First-principles data

r²SCAN run on orthorhombic BaLa2ScO5 (Immm) finished: interband contribution to ε_2 at 0.5 eV = 7.1, interband contribution to ε_2 at 0.75 eV = 10, interband contribution to ε_2 at 1 eV = 7.9, interband contribution to ε_2 at 1.25 eV = 3.4, interband contribution to ε_2 at 1.5 eV = 2.1, interband contribution to ε_2 at 2 eV = 1.7
HSE run on monoclinic Cd2MnSe3 (Cc) finished: calculated smallest direct gap = 2.04 eV
r2SCAN shifted to the HSE06 gap run on orthorhombic Nd2HfS5 (Pnma) finished: RI at 589 nm (along a) = 2.98, refractive index along the b axis at 589 nm = 3.06, index of refraction along c at a wavelength of 589 nm = 2.96
r2SCAN+U run on trigonal NaTlNpCl6 (P-31c) finished: magnetic moment on the neptunium atom = 2.88 Bohr magnetons
r2SCAN+rVV10 run on monoclinic Mg4SiTe6 (Cc) finished: d_NN(Si–Te) = 2.47 angstrom, d_NN(Mg–Te) = 2.81 angstrom
r²SCAN run on olivine-type Tm2ZnS4 finished: energy spacing of the two uppermost valence bands = 0.00 eV
r²SCAN run on monoclinic Mg8Pd2Au (C2/m) finished: density of states at the Fermi energy including spin-orbit interaction = 0.35 per eV per atom
r²SCAN run on tetragonal Ti5MoFe4 (P4/mmm) finished: Fermi-level density of states = 0.45 per eV per atom
r2SCAN with spin–orbit coupling run on monoclinic yttrium oxycarbonate (C2/c) finished: SOC-induced valence-band spin splitting = 0.00 meV, valence-band spin-splitting constant = 0.00 eV Å, SOC-induced conduction-band spin splitting = 0.00 meV, conduction-band spin-splitting coefficient α = 0.00 eV Å
r2SCAN+rVV10 run on tetragonal ordered Cd0.75Zn0.25Te (I-42m) finished: B/G = 2.84, longitudinal sound velocity v_L = 3.38 km/s, transverse elastic wave velocity v_t = 1.65 km/s, v_m = 1.86 km/s, characteristic Debye temperature Θ = 173 K, theoretical minimum κ_L = 0.36 W/mK
r2SCAN+U run on monoclinic Cs2U2O5F2 (C2/m) finished: m_e* (DOS) = 6.6 m_e, effective density of states in the conduction band at 300 K = 4.3e+20 cm^-3, gap to the next-higher conduction band in the same spin channel = 0.10 eV, hole effective mass = 42 m_e, DOS effective mass m*_DOS (holes) = 24 m_e, valence band effective density of states N_v at 300 K = 2.9e+21 cm^-3
r2SCAN shifted to the HSE06 gap run on tetragonal YBiO2F2 (P-4m2) finished: refractive index in the long-wavelength limit = 2.04, electronic dielectric constant = 4.15, refractive index at 589 nm = 2.09, static electronic birefringence = 0.009, Δn at 589 nm = 0.009, V-number = 26
r²SCAN run on ScNi6B4 (I-42m) finished: mean Bader effective charge Q_B of Sc = 1.60 e, mean Bader effective charge Q_B of Ni = -0.04 e, mean Bader effective charge Q_B of B = -0.34 e
r²SCAN run on orthorhombic LaIr3Si2 (Imma) finished: 5d-projected electron count per La site in the occupied bands = 2.2, lanthanum 5d band centre (filled states only, Fermi level at zero) = -3.23 eV, 4f-projected electron count per La site in the occupied bands = 0.2, lanthanum 4f band centre (filled states only, Fermi level at zero) = -2.34 eV, 5d-projected electron count per Ir site in the occupied bands = 8.1, iridium 5d band centre (filled states only, Fermi level at zero) = -3.31 eV
r²SCAN run on monoclinic Ag5Au4Sn (C2/m) finished: ω_p = 6.87 eV, RMS Fermi velocity = 10.7 ×10⁵ m/s, bulk resistivity × electron mean free path = 11.7 ×10⁻¹⁶ Ω m², lowest free-carrier plasma energy = 6.29 eV, ω_p,max = 7.35 eV, electrical resistivity times electron mean free path (ρ·λ) for transport along the best axis = 9.81 ×10⁻¹⁶ Ω m²
r²SCAN run on tetragonal MgRh2Si (P4/mmm) finished: ρλ along the worst axis = 19.1 ×10⁻¹⁶ Ω m²
r2SCAN+rVV10 run on rhombohedral K8I3Br4Cl (R-3m) finished: d_NN(K–Br) = 3.26 angstrom, d_NN(K–Cl) = 3.29 angstrom, d_NN(K–I) = 3.43 angstrom
r2SCAN+rVV10 shifted to the HSE06 gap run on monoclinic Ag3As11 (Cm) finished: calculated absorption onset relative to the band gap = 0.69 eV, photon energy hν at the 10 per micron onset of direct absorption = 1.89 eV, coefficient of direct absorption for 589 nm light = 22 per μm, η_max of an ideal 0.5 μm thick solar cell (direct transitions only) = 15.1 %
r²SCAN run on Ni2PtIn (I4/mmm) finished: density of states at the Fermi energy including spin-orbit interaction = 0.77 per eV per atom
r²SCAN run on CaLa2IrO6 (P21/c) finished: magnitude of e²qQ/h at the La site = 56.4 MHz, max. NQR freq. (La) = 12.0 MHz
r²SCAN run on cubic NbFe4Ru (F-43m) finished: modulus of elasticity in shear = 95.3 GPa, modulus of elasticity = 245 GPa, ν = 0.28, density = 8.77 g/cc, B = 189 GPa, universal elastic anisotropy (A_U) = 0.01
r²SCAN run on monoclinic Hf2Cu2Ga3 (C2/m) finished: unscreened intraband plasma energy = 4.20 eV, minimum principal-axis bare plasma energy ħω_p,min = 3.51 eV, lowest plasmon energy = 14.99 eV, solar energy absorption of an opaque layer = 45 %, luminous transmittance of a 10 nm thick film = 22 %, width of the photon-energy range with hyperbolic dispersion = 0.00 eV
r2SCAN+rVV10 run on monoclinic CsSnH (P2_1/m) finished: principal component of the electric field gradient at the cesium site = -3.02 ×10²¹ V/m², quadrupole asymmetry parameter for cesium = 0.65, magnitude of e²qQ/h at the Cs site = 0.251 MHz, max. NQR freq. (Cs) = 0.051 MHz, principal component of the electric field gradient at the tin site = -13.1 ×10²¹ V/m², quadrupole asymmetry parameter for tin = 0.52
r2SCAN+U run on tetragonal Ca4ZnCoSi4O14 (P-4) finished: saturation magnetisation μ_0M_s = 0.11 T